Computed values

According to PBEsol, Li4IrO4 (space group I4/m) (remark: not the ground state) has a formation enthalpy of -1.5 eV/atom.
At the HSE06 level, La2PbTiO6 (space group #146) shows a formation enthalpy of -2.9 eV/atom.
At the PBEsol level, Hg2CdTe3 (space group I4/mmm) shows a formation enthalpy of -0.1 eV/atom.
According to r²SCAN, VCu (space group #123) has a formation enthalpy of 0.1 eV/atom.